Simulation summary

compound	symmetry	case	method	result
Co2NiCu2	Imm2	-	EAM (force field)	lowest zone-center optical phonon frequency (negative if imaginary) 99.75 cm-1
ZrWSe4	P4/mmm	-	PET-OMat-S (machine-learned potential)	lowest zone-center optical phonon frequency (negative if imaginary) 48.34 cm-1
AgNiCu2	Cm	-	EAM (force field)	lowest zone-center optical phonon frequency (negative if imaginary) 64.46 cm-1
WMoS4	P-3m1	+1% biaxial strain in the (0001) plane, other dimensions held	PBE+D3(BJ)	lowest zone-center optical phonon frequency (negative if imaginary) 21.02 cm-1; orientationally averaged electronic relative permittivity εr,∞ 12.26; n_avg (long-wavelength limit, mean over directions) 3.501